First-principles data

compound; space group; system; method; remark; isotropic ¹⁴N hyperfine coupling a [MHz]; axial ¹⁴N hyperfine coupling b (A∥ = a + 2b) [MHz]
wurtzite AlN; P63mc; Ga on Al's site next to Mg on Al's site, charge 0, spin 1/2, about Cs symmetry, nucleus: N with 3 Al at 1.88 to 1.89 Å and 1 Ga at 1.95 Å, 2.99 Å from the atom with the most spin; r2SCAN on HSE06 geometries; in a test radical the isotropic part was over 25% off the all-electron value; 4.18; 3.86